DFT results

[r²SCAN with HSE06 band edges] triclinic FeSi4As4 [P1], O on the As site, Wyckoff position 1a at (0.76, 0.66, 0.57), chemical potentials most favourable to the defect: E_form (EF at midgap) = 2.42 eV
[r²SCAN+U] trigonal strontium iron ruthenium oxide SrFeRuO6(11-22) surface [P312], O-terminated, with 2 O beneath: magnetization integrated within the sphere around each topmost Fe atom = 3.08 μB, magnetization integrated within the sphere around each topmost Ru atom = 0.06 μB